First-principles data

LaIr2O6 (space group P-31m), (0001) surface / r2SCAN meta-GGA / ΔE_ads of undissociated H2 at the r²SCAN level: -0.16 eV
K2Bi8Se13 (potassium bismuth selenide) (space group #12), (20-1) surface / r2SCAN meta-GGA / ΔE_ads of undissociated H2 at the r²SCAN level: -0.10 eV
Mg2V2O7 (space group C2/m), (110) surface / r2SCAN meta-GGA / ΔE_ads of undissociated H2 at the r²SCAN level: -0.12 eV
CaV2O6 (calcium vanadium oxide) (space group #12), (20-1) surface / r2SCAN meta-GGA / ΔE_ads of undissociated H2 at the r²SCAN level: -0.12 eV
HgCd2S3 (mercury cadmium sulfide) (space group #9), (010) surface / r2SCAN meta-GGA / ΔE_ads of undissociated H2 at the r²SCAN level: -0.07 eV
cubic Sc2O3 (111) surface (space group #206) / r2SCAN meta-GGA / ΔE_ads of undissociated H2 at the r²SCAN level: -0.11 eV
Hf3GaN (hafnium gallium nitride) (space group #63), (130) surface / r2SCAN meta-GGA / ΔE_ads of undissociated H2 at the r²SCAN level: -0.58 eV
orthorhombic GdFeO3 (121) surface / r2SCAN meta-GGA / ΔE_ads of undissociated H2 at the r²SCAN level: -0.13 eV
TaBe12 (space group I4/mmm), (101) surface / r2SCAN meta-GGA / ΔE_ads of undissociated H2 at the r²SCAN level: -0.82 eV
Al5O7(OH) (space group P63mc), (10-10) surface / r2SCAN meta-GGA / ΔE_ads of undissociated H2 at the r²SCAN level: -0.06 eV
ordered Hf0.75Ti0.25O2 (001) surface (space group #121) / r2SCAN meta-GGA / ΔE_ads of undissociated H2 at the r²SCAN level: -0.09 eV
W2CoB2 (tungsten cobalt boride) (space group #71), (112) surface / r2SCAN meta-GGA / ΔE_ads of undissociated H2 at the r²SCAN level: -0.60 eV